Simulation summary

Q: What does ωB97M-V//ωB97X-D3(BJ) give for gaseous GaFI2 (name: fluorodiiodogallium) (remark: not checked against measurements; probably a little low, as the bonds to iodine come out too short)?
A: The vertical electron affinity is 0.76 eV and the anion vertical electron detachment energy (VEDE) is 3.09 eV.

Q: What does B2GP-PLYP-D3(BJ)//ωB97X-D3(BJ) give for gaseous NiF3 (name: nickel trifluoride) (remark: not checked against measurements; an electronic state is unsure)?
A: The vertical electron affinity is 4.60 eV and the adiabatic electron affinity EA_ad is 5.07 eV.